First-principles data

formula  case  method  remark  result
interstitial H near the interface of HfO2/SiO2 on Si(110)  1.2 Å into the Si from interface 1, the upper (110) face of Si against SiO2, bonded to 1 O at charge +1, bonded to 1 Si at charge -1, Fermi level at the VBM of Si, against H2 molecules  r²SCAN  one site in one model; not checked against measurements  ΔEf, charge state 0 0.99 eV
near-interface carbon interstitial in Al2O3/4H-SiC(0001)  5.4 Å into the 4H-SiC from interface 2, the C face, (000-1), of 4H-SiC against Al2O3, bonded to 1 C + 2 Si at charge +2, bonded to 4 Si at charge -2, Fermi level at the VBM of 4H-SiC, against graphite  HSE  one site in one model; not checked against measurements  ΔEf, charge state +1 4.73 eV; ΔEf, charge state 0 6.31 eV
adsorbed CH3CH2O on Ru(0001) bearing 2.9 preadsorbed trimethylenemethane (tmm) units per nm²  1.02 nm² cell, tmm: trimethylenemethane  rev-vdW-DF2  this method missed its lab check on clean surfaces  ΔEf (vs. CH4(g), H2O(g), H2(g)) 1.35 eV; shift in adsorption energy vs. the clean surface (positive if weaker) 0.64 eV
interstitial oxygen in amorphous indium gallium zinc oxide (In:Ga:Zn = 3:1:2)  at a site where it rests at charge 0 as a peroxide ion, with O bonded to Ga at 1.86 Å, In at 2.27 Å, and O bonded to Zn at 2.02 Å, In at 2.32 Å, Fermi level at the conduction band minimum, against ½O2  HSE06 (relaxed in HSE06)  a learned potential made the glass; not checked against measurements, and a related check on crystals missed; one site in one model  ΔEf (charge -1) 0.56 eV; ΔEf (charge -2) -0.51 eV
O vacancy near the interface of orthorhombic Hf0.5Zr0.5O2(100) on amorphous Al2O3  0.8 Å into the orthorhombic Hf0.5Zr0.5O2 from interface 1, at a site bonded to 1 Al + 1 Hf + 1 Zr, Fermi level at the VBM of orthorhombic Hf0.5Zr0.5O2, against O2 molecules  r²SCAN  one site in one model; not checked against measurements  ΔEf, charge state +2 -0.92 eV; ΔEf, charge state +1 2.74 eV; ΔEf, charge state 0 6.64 eV
substitutional Zn on an Al site near the amorphous Al2O3/amorphous InGaZnO4 interface  0.9 Å into the amorphous Al2O3 from interface 1, at a site bonded to 4 O, Fermi level at the VBM of amorphous InGaZnO4, against hcp Zn and fcc Al  r²SCAN  one site in one model; not checked against measurements  ΔEf, charge state -1 6.22 eV
interstitial H near the interface of SiO2 on Si(001) under 1.5% biaxial tension  1.2 Å into the amorphous SiO2 from interface 1, bonded to 1 Si at charge +1, bonded to 1 H at charge -1, Fermi level at the VBM of Si, against H2 molecules  r²SCAN  one site in one model; its rebonding leaves an atom further out short of a bond; the defect moves or rebonds away from this site; not converged with the cell's size; its depth differs with its charge; not checked against measurements  ΔEf, charge state -1 1.58 eV
SiH2CH3* on Si-terminated C54-TiSi2(111) precovered by I* at 5.9 nm⁻²  in-plane cell area 1.36 nm²  RPBE//rev-vdW-DF2  the same calculation in rev-vdW-DF2 missed its lab check on clean surfaces; the surface itself rearranges; the layer has a lower arrangement that the search missed  ΔEf (vs. CH4(g), SiH4(g), H2(g)) 1.21 eV; shift in adsorption energy vs. the clean surface (positive if weaker) 0.87 eV
cyclo[C(CH)CCCHCH(O)] surface species on iridium (100)  -  RPBE//rev-vdW-DF2  the same calculation in rev-vdW-DF2 missed its lab check  ΔEf (vs. CH4(g), H2O(g), H2(g)) 9.86 eV
NH2 on NH-precovered Mo(321) (12.6 NH/nm²)  in-plane cell area 1.11 nm²  rev-vdW-DF2  this method missed its lab check on clean surfaces  formation energy relative to NH3(g) and H2(g) -1.58 eV; shift in adsorption energy vs. the clean surface (positive if weaker) 0.15 eV
Al(CH3CH(CH2)CH3)3Br on Al-terminated D0_23 ZrAl3(110)  -  r2SCAN+rVV10//rev-vdW-DF2  the same calculation in rev-vdW-DF2 missed its lab check  formation energy (reference phases: Al(s), HBr(g), CH4(g), H2(g)) 5.72 eV
interstitial F in amorphous In2O3  at a site where it rests at charge -1 as a fluoride ion, with F bonded to In at 2.21 Å, In at 2.22 Å, In at 2.44 Å, Fermi level at the conduction band minimum, against ½F2  HISS  a learned potential made the glass; not checked against measurements; one site in one model  ΔEf (charge -1) -3.63 eV
SiH3SiH2 adsorbed on Si-terminated tetragonal WSi2(112) precovered with 12.9 O per nm²  1.24 nm² cell  optB88-vdW//rev-vdW-DF2  the same calculation in rev-vdW-DF2 missed its lab check on clean surfaces; the surface itself rearranges; may include a further rebuilding of the surface  formation energy relative to SiH4(g) and H2(g) -0.43 eV; shift in adsorption energy vs. the clean surface (positive if weaker) 0.55 eV
CH3CH2C adsorbed on Si-terminated Mo5Si3(110)  -  r2SCAN+rVV10//rev-vdW-DF2  the same calculation in rev-vdW-DF2 missed its lab check  formation energy relative to CH4(g) and H2(g) 2.14 eV
an As vacancy near the interface of Al2O3 on In-terminated InAs(001)  8.2 Å into the InAs from interface 2, the lower cation-terminated (001) face of InAs against Al2O3, at a site bonded to 4 In, Fermi level at the VBM of InAs, against grey As  HISS  one site in one model; a charge may be bound only by the small cell; not checked against measurements  ΔEf, charge state -2 5.55 eV
interstitial H near the interface of SiO2 on relaxed Si0.75Ge0.25(001)  0.2 Å into the Si0.75Ge0.25 from interface 1, bonded to 2 Si at charge +1, bonded to 1 Si at charge -1, Fermi level at the VBM of Si0.75Ge0.25, against H2 molecules  HSE  one site in one model; its depth differs with its charge; not checked against measurements  ΔEf, charge state -1 1.91 eV
H_i in the interfacial region of GeO2 on Ge(110)  1.3 Å into the amorphous GeO2 from interface 2, bonded to 1 O at charge +1, bonded to 1 O at charge -1, Fermi level at the VBM of Ge, against H2 molecules  HSE  one site in one model; not checked against measurements  ΔEf, charge state +1 -0.16 eV
CH2C(O)CHCC/Rh(100)  -  optB88-vdW//rev-vdW-DF2  the same calculation in rev-vdW-DF2 missed its lab check  ΔEf (vs. CH4(g), H2O(g), H2(g)) 4.92 eV
substitutional W on an Ga site near the amorphous HfO2/amorphous InGa3Zn2O8 interface  0.9 Å into the amorphous InGa3Zn2O8 from interface 2, at a site bonded to 4 O, Fermi level at the VBM of amorphous InGa3Zn2O8, against bcc W and α-Ga  HISS  one site in one model; a charge may be bound only by the small cell; a hybrid's energy for a metal is a doubtful reference; not checked against measurements  ΔEf, charge state -1 7.74 eV
adsorbed CH3C(CH)OH on Al-terminated NiAl(100)  -  RPBE//rev-vdW-DF2  the same calculation in rev-vdW-DF2 missed its lab check; some starts fell apart, so it may be short-lived  ΔEf (vs. CH4(g), H2O(g), H2(g)) 3.11 eV
surface-bound OH on (210)-oriented HfSi (silicon termination, axial lengths b < c < a)  -  r2SCAN+rVV10//rev-vdW-DF2  the same calculation in rev-vdW-DF2 missed its lab check  formation energy relative to H2O(g) and H2(g) -1.32 eV
interstitial C near the interface of SiO2 on 4H-SiC(11-20)  2.5 Å into the amorphous SiO2 from interface 2, bonded to 2 O + 1 Si at charge +2, bonded to 2 O + 1 Si at charge -2, Fermi level at the VBM of 4H-SiC, against graphite  HSE  one site in one model; includes a wider rearrangement of the stack; not checked against measurements  ΔEf, charge state 0 3.00 eV
adsorbed CH2C(CH)CH2 on Al-terminated Ni2Al3(10-11)  -  optB88-vdW//rev-vdW-DF2  the same calculation in rev-vdW-DF2 missed its lab check  formation energy relative to CH4(g) and H2(g) 2.68 eV
interstitial H near the interface of Si3N4 on the polar faces of GaN  5.0 Å into the amorphous Si3N4 from interface 1, the Ga face, (0001), of GaN against Si3N4, bonded to 1 N at charge +1, bonded to 1 Si at charge -1, Fermi level at the VBM of GaN, against H2 molecules  HISS  one site in one model; its depth differs with its charge; not checked against measurements  ΔEf, charge state +1 -3.10 eV
Al vacancy near the interface of SiO2 on the polar faces of Al0.25Ga0.75N  5.9 Å into the Al0.25Ga0.75N from interface 1, the metal face, (0001), of Al0.25Ga0.75N against SiO2, at a site bonded to 4 N, Fermi level at the VBM of Al0.25Ga0.75N, against fcc Al  HSE  one site in one model; a broken-symmetry spin state; a hybrid's energy for a metal is a doubtful reference; not checked against measurements  ΔEf, charge state +1 8.76 eV; ΔEf, charge state 0 9.31 eV
vacant O site near the interface of the Al2O3/SiO2 stack on the (001) face of Si  0.9 Å into the amorphous SiO2 from interface 4, the lower (001) face of Si against SiO2, at a site bonded to 2 Si, Fermi level at the VBM of Si, against O2 molecules  r²SCAN  one site in one model; includes a wider rearrangement of the stack; not checked against measurements  ΔEf, charge state +2 7.41 eV
S at the O site near the interface of a-SiO2 on ML MoS2  2.5 Å into the amorphous SiO2 from interface 2, at a site bonded to 2 Si, Fermi level at the VBM of monolayer MoS2, against orthorhombic S8 and O2 molecules  HISS  one site in one model; not checked against measurements  ΔEf, charge state 0 3.33 eV
substitutional Zn on an Hf site near the amorphous HfO2/amorphous InGaZn4O7 interface  a-HfO2 side of interface 2, 1.0 Å in, bonded to 7 O, EF = E_VBM of amorphous InGaZn4O7, against elemental hcp Zn and hcp Hf  HSE  one site in one model; a hybrid's energy for a metal is a doubtful reference; not checked against measurements  ΔEf, charge state 0 9.33 eV; ΔEf, charge state -1 11.60 eV
SiH2CH3 adsorbed on Ni-terminated δ-Ni2Si(100) (axes b < a < c) precovered with 22.9 Ni per nm²  in-plane cell area 1.05 nm²  r2SCAN+rVV10//rev-vdW-DF2  the same calculation in rev-vdW-DF2 missed its lab check on clean surfaces; may include the slab's own magnetism  ΔEf (vs. CH4(g), SiH4(g), H2(g)) -2.23 eV; shift in adsorption energy vs. the clean surface (positive if weaker) -0.18 eV
CH3C(CH)NH2/Pt(111)  -  RPBE//rev-vdW-DF2  the same calculation in rev-vdW-DF2 missed its lab check  ΔEf (vs. CH4(g), NH3(g), H2(g)) 3.54 eV
substitutional Ga on the Si site near the interface of Si3N4 on the polar faces of Al0.25Ga0.75N  1.7 Å into the amorphous Si3N4 from interface 1, the metal face, (0001), of Al0.25Ga0.75N against Si3N4, at a site bonded to 4 N, Fermi level at the VBM of Al0.25Ga0.75N, against α-Ga and Si  HISS  one site in one model; a hybrid's energy for a metal is a doubtful reference; not checked against measurements  ΔEf, charge state +1 2.73 eV; ΔEf, charge state 0 3.78 eV; ΔEf, charge state -1 5.31 eV
SiH3SiH2 on Mo3Si(110) with Si termination and an Br precoverage of 7.4 per nm²  in-plane cell area 1.35 nm²  rev-vdW-DF2  this method missed its lab check on clean surfaces; the layer rearranges into a higher form than its reference, and a lower one may exist; an adsorbed state may be short-lived  formation energy relative to SiH4(g) and H2(g) 0.13 eV